transition-state theory on optB88-vdW//r²SCAN+rVV10 (no better than guessing on published processes) gives the initial uptake of MoCl5 after the inhibitor 1,3-dimethylimidazol-2-ylidene (100 Pa; a full layer wherever it stays) on bare Mo(110) versus amorphous Si3N4 with 4.3 NH2 and 4.3 NH per nm² (precursor at 10 Pa) (remark: r2SCAN+rVV10 missed its lab check on sticking probabilities; first steps on ideal surfaces, not a film's selectivity; one patch of a glass that a learned potential made; the slab has a lower form; this approach missed its lab check on selectivity; uptake on Mo(110) may be too high; uptake on Si3N4 may be too high) a log10 of the uptake rate on Mo(110) over that on Si3N4 (250 °C) of 0.0 and a log10 of the uptake rate on Mo(110) over that on Si3N4 (400 °C) of 0.0.